Calculated properties

Calculations on the Ru(0001)/HfAl(001) junction between hcp Ru and CrB-type HfAl (bottom-to-top order, commensurate at 8:3 surface unit cells, ≤2% strain, close-packed directions aligned) with RPBE (remark: the same calculation in r2SCAN missed its lab check; an idealized interface) yield a work of adhesion (between the lower Ru and the upper HfAl) of 3.63 J/m².
With RPBE, we obtain for the fcc Cu(111) / hcp Ru(0001) junction (the lowest in energy of 3 small samples, listed from the bottom up, matched at 13:12 surface cells, strained by up to 1.4%, each crystal's close-packed rows turned from the last one's by 16°, with about 25% of the atoms exchanged at random between the two interfacial planes) (remark: the same calculation in r2SCAN missed its lab check; the mixing is imposed, and needn't be stable) a work of adhesion (between the lower Cu and the upper Ru, including the energy of unmixing) of 2.17 J/m².
With RPBE, we obtain for the fcc Cu(111) / Sc-terminated C15 Al2Sc(111) junction (bottom-to-top order, commensurate at 4:1 surface unit cells, ≤2.8% strain, close-packed directions aligned) (remark: the same calculation in r2SCAN missed its lab check; an idealized interface) a work of adhesion (between the lower Cu and the upper Al2Sc) of 2.40 J/m².
Calculations on the bcc Mo(110) / C40 TaSi2(0001) junction (listed from the bottom up, matched at 11:4 surface cells, strained by up to 2.2%, each crystal's close-packed rows turned from the last one's by 11°) with r²SCAN (remark: this method missed its lab check; an idealized interface) yield a work of adhesion (between the lower Mo and the upper TaSi2) of 4.41 J/m².